amorphous InGaO_x (In/Ga = 3/1), Ga atom (bonded to 5 O at 1.84 to 2.16 Å), quenched, defect-free, sample ID 4 / HSE06 on r2SCAN geometries (remark: such values missed their lab check; a learned potential made the glass) / C_Q (e²qQ/h) of ⁷¹Ga: -22.4 MHz
amorphous InGaZnO4 (cooled at 3 K/ps), Ga atom (bonded to 4 O; 3.50 Å from the defect) at an O vacancy (charge 0; the missing O was bonded to 1 In and 2 Ga; nearest metals Ga at 1.7 Å, In at 1.9 Å, Ga at 2.4 Å, In at 3.3 Å and Ga at 3.4 Å) / LAK on r2SCAN geometries (remark: such values missed their lab check; a learned potential made the glass) / C_Q (e²qQ/h) of ⁷¹Ga: 16.1 MHz